Crystal  Space group  Functional  ΔH_mix from the Fd-3m end members Ge and Si [meV per atom]
Si3Ge5  No. 215  PET-OMat-S (machine-learned potential)  22.01
Si7Ge  No. 215  PET-OMat-S (machine-learned potential)  7.974